{"compound": "CsCu2P (116)", "space_group": "I4_1/amd", "method": "r2SCAN+rVV10", "surface formation energy [J m-2]": 0.7}
{"compound": "As4Mn3Rh (11-1)", "space_group": "P2/m", "method": "DFT (r2SCAN)", "surface formation energy [J m-2]": 0.9}
{"compound": "Li4Al3Cr3Sb2O16", "space_group": "Cm", "system": "(010) surface", "method": "r2SCAN+U", "surface formation energy [J m-2]": 1.7}
{"compound": "silica (20-1)", "space_group": "C2/m", "method": "DFT (r2SCAN)", "surface formation energy [J m-2]": 1.0, "lab value": "SiO2 (amorphous): mean surface energy = 0.259 J/m² (296 K, heat of solution)"}
{"compound": "BaP3Rh5 (010)", "space_group": "Cmcm", "method": "DFT (r2SCAN)", "surface formation energy [J m-2]": 1.4}
{"compound": "cubic AuBiCa (100)", "method": "DFT (r2SCAN)", "surface formation energy [J m-2]": 0.7}
{"compound": "CuSe7SnY3 (0001)", "space_group": "P6_3", "method": "DFT (r2SCAN)", "remark": "may be polar", "surface formation energy [J m-2]": 0.6}
{"compound": "C2Ti3Zr (0001)", "space_group": "P-3m1", "method": "DFT (r2SCAN)", "surface formation energy [J m-2]": 1.5}
{"compound": "HfPdAl", "space_group": "Amm2", "system": "(120) surface", "method": "DFT (r2SCAN)", "surface formation energy [J m-2]": 1.9}
{"compound": "AgInSeTe (20-1)", "space_group": "Cc", "method": "r2SCAN+rVV10", "surface formation energy [J m-2]": 0.4}
{"compound": "Cr2MoV8 (102)", "space_group": "C2/m", "method": "DFT (r2SCAN)", "surface formation energy [J m-2]": 2.6}
{"compound": "MgNi2Si2 (112)", "space_group": "Cmcm", "system": "without spin polarization", "method": "DFT (r2SCAN)", "surface formation energy [J m-2]": 1.3}
{"compound": "diphosphorus tetrachloride (11-1)", "space_group": "P2_1/c", "method": "r2SCAN+rVV10", "surface formation energy [J m-2]": 0.1}
{"compound": "CdCu2GeSe2Te2 (100)", "space_group": "C2", "method": "DFT (r2SCAN)", "surface formation energy [J m-2]": 0.3}
{"compound": "W2Zr (110)", "space_group": "Fd-3m", "method": "DFT (r2SCAN)", "surface formation energy [J m-2]": 3.2}
{"compound": "B2Ir2Sc (112)", "space_group": "I4/mmm", "method": "DFT (r2SCAN)", "surface formation energy [J m-2]": 2.0}